Formula; System; Theory; Remark; Result
OH-terminated α-cristobalite SiO2(101) with 4.9 single Si-OH groups per nm²; those unreacted O-H bonds that were held in place (7 per cell) around the step O-MoCl4* + AlMe3 → O-MoMeCl3* + AlMe2Cl (earlier: MoCl5 binds at O-H and loses Cl as HCl), 1.6 nm² cell; finite-field PBEsol; "not checked against measurements; the product may have lower forms; each bond is taken as a local mode"; total IR intensity of their stretching modes after the reaction step (electric field normal to the surface) 335 km/mol
hydroxylated (-111) face of monoclinic-phase HfO2 with singly coordinated OH at 2.3 nm⁻² and bridging OH at 2.3 nm⁻²; those unreacted O-H bonds that were held in place (3 per cell) around the step O-H* + Hf(OMe)4 → O-Hf(OMe)3* + MeOH, 1.3 nm² cell; finite-field PBEsol; "not checked against measurements; each bond is taken as a local mode"; pre-reaction IR intensity summed over their stretching modes, with the field perpendicular to the surface 62 km/mol